{"formula": "8-formula-unit perovskite BaZrO3 cell containing 2 Al in place of Zr and 1 vacant O site", "case": "most stable configuration found, relaxed to zero stress, Amm2 symmetry", "xc": "PBEsol", "remark": "not checked against measurements", "min. optical phonon freq. at Γ (39 atoms/cell, no NAC) [cm⁻¹]": 48, "maximum optical phonon frequency at Γ (39-atom cell, LO–TO splitting neglected) [cm⁻¹]": 821}
{"formula": "(111)-oriented BaTiO3/BaZrO3 perovskite superlattice", "case": "alternating 3 and 1 cation planes, zero stress, space group P1", "xc": "PBEsol", "remark": "not checked against measurements; functionals give different space groups", "min. optical phonon freq. at Γ (40 atoms/cell, no NAC) [cm⁻¹]": 87, "maximum optical phonon frequency at Γ (40-atom cell, LO–TO splitting neglected) [cm⁻¹]": 785}
{"formula": "8-formula-unit perovskite SrHfO3 cell containing 2 In in place of Hf and 1 vacant O site", "case": "lowest-energy ordering sampled, stress-free Pm structure", "xc": "PBEsol", "remark": "not checked against measurements", "min. optical phonon freq. at Γ (39 atoms/cell, no NAC) [cm⁻¹]": 61, "maximum optical phonon frequency at Γ (39-atom cell, LO–TO splitting neglected) [cm⁻¹]": 795}
{"formula": "(Er, F) co-doped anatase TiO2 (1 Er_Ti + 1 F_O in 16 f.u.)", "case": "lowest-energy ordering sampled, stress-free Pm structure", "xc": "PBEsol", "remark": "not checked against measurements", "min. optical phonon freq. at Γ (48 atoms/cell, no NAC) [cm⁻¹]": 59, "maximum optical phonon frequency at Γ (48-atom cell, LO–TO splitting neglected) [cm⁻¹]": 825}
{"formula": "halite-structure MgO with 2 Al on the Mg sublattice and 2 N on the O sublattice, 16 formula units per cell", "case": "lowest arrangement found, stress-free, space group Fmmm", "xc": "PBEsol", "remark": "not checked against measurements", "min. optical phonon freq. at Γ (32 atoms/cell, no NAC) [cm⁻¹]": 208, "maximum optical phonon frequency at Γ (32-atom cell, LO–TO splitting neglected) [cm⁻¹]": 707}
{"formula": "TiO2 in the rutile structure with 2 W in place of Ti and 1 vacant Ti site for every 16 formula units", "case": "lowest-energy arrangement found, fully relaxed cell, Fmm2", "xc": "PBEsol", "remark": "not checked against measurements", "min. optical phonon freq. at Γ (47 atoms/cell, no NAC) [cm⁻¹]": 45, "maximum optical phonon frequency at Γ (47-atom cell, LO–TO splitting neglected) [cm⁻¹]": 925}
{"formula": "Ba/Hf co-doped SrTiO3 perovskite (2 Ba replacing Sr and 2 Hf replacing Ti per 8 f.u.)", "case": "one SQS cell, zero stress, Cc symmetry", "xc": "PBEsol", "remark": "not checked against measurements", "min. optical phonon freq. at Γ (40 atoms/cell, no NAC) [cm⁻¹]": 62, "maximum optical phonon frequency at Γ (40-atom cell, LO–TO splitting neglected) [cm⁻¹]": 842}
{"formula": "perovskite BaTiO3 with 1 La and 1 K for Ba per 8 formula units", "case": "lowest-energy config. found, stress = 0, SG Cm", "xc": "PBEsol", "remark": "not checked against measurements", "min. optical phonon freq. at Γ (40 atoms/cell, no NAC) [cm⁻¹]": 75, "maximum optical phonon frequency at Γ (40-atom cell, LO–TO splitting neglected) [cm⁻¹]": 782}
{"formula": "rutile cell of 16 TiO2 formula units with substitution of 1 Zn for Ti and 2 F for O", "case": "lowest-energy config. found, stress = 0, SG Cm", "xc": "PBEsol", "remark": "not checked against measurements", "min. optical phonon freq. at Γ (48 atoms/cell, no NAC) [cm⁻¹]": 42, "maximum optical phonon frequency at Γ (48-atom cell, LO–TO splitting neglected) [cm⁻¹]": 804}
{"formula": "perovskite BaZrO3 with 1 Al for Zr and 1 Ta for Zr in 8 formula units", "case": "lowest arrangement found, stress-free, space group Pm-3m", "xc": "PBEsol", "remark": "not checked against measurements; its symmetry isn't settled", "min. optical phonon freq. at Γ (40 atoms/cell, no NAC) [cm⁻¹]": 24, "maximum optical phonon frequency at Γ (40-atom cell, LO–TO splitting neglected) [cm⁻¹]": 826}
{"formula": "8-formula-unit perovskite CaTiO3 cell containing 2 In in place of Ti and 1 vacant O site", "case": "most stable of the configurations tested, unstressed, P1 space group", "xc": "PBEsol", "remark": "not checked against measurements", "min. optical phonon freq. at Γ (39 atoms/cell, no NAC) [cm⁻¹]": 70, "maximum optical phonon frequency at Γ (39-atom cell, LO–TO splitting neglected) [cm⁻¹]": 822}